Calculated properties

When Cr2WTaP4 (No. 38) ([100], [010] shear strain component = +4.5%) is calculated with DFT-r2SCAN, the density of states within about 0.2 eV of the Fermi level is 0.388 states/eV per atom, the energy relative to the unstrained cell is 16.12 meV/atom and the shear stress is 8.339 GPa.
We ran revPBE on Ta3HfC4 (No. 221) and found that its density of states within about 0.2 eV of the Fermi level is 0.286 states/eV per atom.
When TaTiPb2O6 (No. 123) (uniaxial [110] strain of +1.6%) is calculated with DFT (LDA), the density of states within about 0.2 eV of the Fermi level is 0.269 states/eV per atom, the energy relative to the unstrained cell is 1.488 meV/atom and the uniaxial stress, positive in tension is 2.734 GPa.
We ran PBEsol+SOC on Zn3CTe (No. 47) (P = 16 GPa) and found that its density of states within about 0.2 eV of the Fermi level is 0.199 states/eV per atom.
When B1 zinc selenide is calculated with rSCAN, the density of states within about 0.2 eV of the Fermi level is 0.180 states/eV per atom and the mean Fermi velocity is 4.770 10⁵ m/s.
When B5N3As2 (No. 160) is calculated with DFT-PBEsol, the density of states within about 0.2 eV of the Fermi level is 0.088 states/eV per atom.
When Al4CuNiW2 (No. 123) is calculated with DFT-PBE, the density of states within about 0.2 eV of the Fermi level is 0.831 states/eV per atom.
We ran DFT-PBE on manganese telluride (No. 194) (remark: doubtful) and found that its density of states within about 0.2 eV of the Fermi level is 0.328 states/eV per atom.
When MoZrS4 (No. 187) (uniaxial [11-20] strain of +0.75%) is calculated with RPBE (remark: doubtful), the density of states within about 0.2 eV of the Fermi level is 0.169 states/eV per atom.
When SrZrB4C4 (P4/m) is calculated with DFT-PBEsol, the density of states within about 0.2 eV of the Fermi level is 0.098 states/eV per atom.
We ran PW91 on a freestanding sheet of WNbTe4 (εyy = +3%, other strain components zero, y in-plane and ⊥ shortest lattice vector) and found that its density of states within about 0.2 eV of the Fermi level is 0.687 states/eV per atom.
When AgMo (No. 65) (+1.6% (001) biaxial strain, out-of-plane dimension fixed) is calculated with DFT-PBEsol, the density of states within about 0.2 eV of the Fermi level is 0.755 states/eV per atom, the mean Fermi velocity is 5.342 10⁵ m/s, the energy relative to the unstrained cell is 11.68 meV/atom and the mean in-plane stress, positive in tension is 7.451 GPa.
When PtIrGeSi (No. 6) (+0.5% biaxial strain parallel to (010)) is calculated with DFT-PBE, the density of states within about 0.2 eV of the Fermi level is 0.169 states/eV per atom, the energy relative to the unstrained cell is 0.664 meV/atom and the mean in-plane stress, positive in tension is 1.407 GPa.
We ran DFT-PBE on Sn8AuNi (No. 21) and found that its density of states within about 0.2 eV of the Fermi level is 0.424 states/eV per atom.
When CrMo2Sc (No. 10) (+2% (100) biaxial strain, out-of-plane dimension fixed) is calculated with DFT-PBEsol, the density of states within about 0.2 eV of the Fermi level is 1.108 states/eV per atom, the mean Fermi velocity is 3.390 10⁵ m/s, the energy relative to the unstrained cell is 14.76 meV/atom and the mean in-plane stress, positive in tension is 7.590 GPa.
We ran PBE+D2 on Zn3Ti (No. 221) (with the lattice vectors of VZn3) and found that its density of states within about 0.2 eV of the Fermi level is 0.721 states/eV per atom and its mean Fermi velocity is 3.765 10⁵ m/s.
When La2NiZnSb4 (P-4m2) (at 4 GPa) is calculated with LAK, the density of states within about 0.2 eV of the Fermi level is 0.298 states/eV per atom.
When Fe2LaCeGe2 (No. 99) (with the lattice vectors of CeLaFe2Si2) is calculated with MS2 (remark: doubtful), the density of states within about 0.2 eV of the Fermi level is 0.718 states/eV per atom.
When Ag2NiGeO4 (Pmm2) (+2% biaxial strain in the (001) plane) is calculated with DFT-PBEsol, the density of states within about 0.2 eV of the Fermi level is 0.294 states/eV per atom, the spin polarisation near the Fermi level is 21.50 %, the largest spin moment on one atom is 0.511 μB, the energy relative to the unstrained cell is 6.915 meV/atom and the mean in-plane stress, positive in tension is 4.737 GPa.
We ran WC on SnGe (F-43m) (remark: doubtful) and found that its density of states within about 0.2 eV of the Fermi level is 0.051 states/eV per atom.
We ran WC on Co3YB2 (No. 191) and found that its density of states within about 0.2 eV of the Fermi level is 0.576 states/eV per atom.
When MgCuO2 (P-6m2) is calculated with r²SCAN+D4 (remark: doubtful: a missing or small moment may come from starting with too little spin, or none), the density of states within about 0.2 eV of the Fermi level is 0.426 states/eV per atom and the mean Fermi velocity is 2.983 10⁵ m/s.
When Ta2NbSi6 (C222) (-1% biaxial strain in the (001) plane) is calculated with BLYP, the density of states within about 0.2 eV of the Fermi level is 0.345 states/eV per atom.
When MnSc2SiN4 (No. 187) is calculated with DFT (LDA), the density of states within about 0.2 eV of the Fermi level is 0.203 states/eV per atom, the spin polarisation near the Fermi level is -39.41 % and the largest spin moment on one atom is 4.095 μB.